Computed values

NbTaLi2O6 (R3, No. 146), +2% biaxial strain in the (0001) plane / HSE06@PBE / calculated band gap: 5.97 eV
GaTlSeTe (P63mc, No. 186) / PBE+D3(BJ) (remark: doubtful) / D(E) averaged from about 0.2 eV below to about 0.2 eV above E_F: 0.106 states/eV per atom
Na2MnCoAs2 (P-4m2), -0.8% biaxial strain in the (110) plane / MACE-MPA-0 (machine-learned potential) / volume: 18.4 Å³ per atom
Al2GaYN4 (P-42m, No. 111), on the lattice of InGaAl2N4 / PBEsol (remark: without LO-TO splitting) / ω_max(Γ): 724 cm^-1
SbO2 (I41/amd) / SevenNet-0 (machine-learned potential) / energy relative to the C2/c phase: 185.5 meV atom⁻¹
AlAuO2 (R-3m, No. 166) / r²SCAN (remark: doubtful) / directionally averaged hole effective mass (harmonic mean): 0.470 mₑ
Hf2SrCaO6 (Pmm2, No. 25) / PBE / ρ: 6.743 g cm⁻³ / average nearest-neighbor distance: 2.143 Å / unit-cell parameter a: 4.116 Å / lattice parameter b: 8.233 Å / lattice constant c: 4.219 Å / ⟨d⟩ from the Hf site to its 5 NNs: 2.059 Å
rock-salt ZnO, +0.8% biaxial strain in the (001) plane / HSE06@PBE / calculated smallest direct gap: 3.712 eV; vs experiment: unstrained ZnO (wurtzite, P63mc): band gap = 3.37 eV (bulk)